First-principles data

formula, space group, system, functional, result
TaCr2SiC4, P3m1, at 4.5 GPa, r²SCAN, mean density of states in a window of roughly ±0.2 eV centred on EF 0.280 states/eV per atom; DOS spin polarization near EF -5.37 %; largest atomic spin magnetic moment 1.880 Bohr magnetons
ordered Mg0.5Hg0.5SnS2, "P2/m, no. 10", -, TASK, mean density of states in a window of roughly ±0.2 eV centred on EF 0.163 states/eV per atom
BaCuGa3, "I4mm, no. 107", -, PBEsol+D3, mean density of states in a window of roughly ±0.2 eV centred on EF 0.419 states/eV per atom
Pt3TeS3Se2, "P3m1, no. 156", -, vdW-DF2, mean density of states in a window of roughly ±0.2 eV centred on EF 0.114 states/eV per atom